At the harmonic transition-state theory on RPBE//rev-vdW-DF2 level, the SiH$_{4}$* + Cl* -> SiH$_{3}$* + HCl* step on the Si-terminated Mo$_{3}$Si(110) slab shows a log10 of the forward rate constant in s⁻¹ at 200 °C, per site at unit coverages of -0.3, a log10 of the forward rate constant in s⁻¹ at 300 °C, per site at unit coverages of 2.1, a log10 of the forward rate constant in s⁻¹ at 400 °C, per site at unit coverages of 3.9 and a log10 of the backward rate constant in site⁻¹ s⁻¹ at 300 °C and unit coverages of 8.7.